DFT results

Calculations on the (11-20) surface of In4GaP3As2 (R3m) (4.2 Å film) with PBE+D3 yield an electron affinity of 3.62 eV. Calculations on the (001) monoclinic SnGeO$_{4}$ surface (P2$_{1}$/c, monoclinic) (film thickness 10.2 Å) with DFT-LDA yield an electron affinity of 6.63 eV. With HSE06 hybrid DFT, we obtain for the (10-10) trigonal SrMg$_{2}$FeH$_{8}$ surface (P-3m1, trigonal) (film thickness 11.7 Å) (remark: doubtful) an electron affinity of 1.67 eV. Calculations on a neutral Mo vacancy in a sheet of WMoS4 (36-atom cell) with HSE06 hybrid DFT yield an electron affinity of 5.36 eV.